Simulation summary

Formula, Symmetry, System, Method, Remark, Result
hydrolytic splitting of the Ge–Ge bond of the Ge model cluster Ge(GeH₃)₃-GeH₃ in water with the help of H₃PO₄, -, "3 further explicit waters, etchant at 1 mol/L, direct path with no adduct", LC-ωPBE-D3(BJ)/SMD//B3LYP-D4, "this method missed its lab check; in ωB97M-V/SMD it lies below a neighboring minimum, so is no barrier from that side", "Gibbs energy of the second transition state relative to the separated reactants (H transfer, 25 °C) 168.1 kJ/mol"
surface-hydroxylated m-ZrO₂(1̄11) (4.5 OH_br/nm²), -, "C atom (bonded to H, 2 C and Ru; one of 4 alike) of intact adsorbed tricarbonyl(1,3-cyclohexadiene)ruthenium, coverage 0.75 per nm²", r2SCAN+rVV10, -, bond length C-H 1.09 Å; shortest bond length C-C 1.43 Å; longest bond length C-C 1.51 Å; bond length C-Ru 2.24 Å; height above the adsorbate-free surface's top heavy atom 3.9 Å
gaseous HfCl4(SMe2), -, name: tetrachloro(dimethyl sulfide)hafnium, G0W0@ωB97X-D3(BJ)//ωB97X-D3(BJ), not checked against measurements, "binding energy of occupied level 7 (counted from the highest, with levels of like energy grouped) 13.1 eV; binding energy of occupied level 8 (counted from the highest, with levels of like energy grouped) 13.9 eV; binding energy of occupied level 9 (counted from the highest, with levels of like energy grouped) 13.9 eV; binding energy of occupied level 10 (counted from the highest, with levels of like energy grouped) 15.4 eV; binding energy of occupied level 11 (counted from the highest, with levels of like energy grouped) 15.8 eV; binding energy of occupied level 12 (counted from the highest, with levels of like energy grouped) 16.4 eV"
AlAs (aluminum arsenide), F4̄3m, "in shear on (110) along [1-10], other stresses relaxed", RPBE, -, true shear stress (at 1.4% shear strain) 0.39 GPa; true shear stress (at 3.5% shear strain) 0.97 GPa; true shear stress (at 7% shear strain) 1.90 GPa; true shear stress (at 10.5% shear strain) 2.78 GPa; true shear stress (at 14% shear strain) 3.57 GPa; true shear stress (at 17.5% shear strain) 4.29 GPa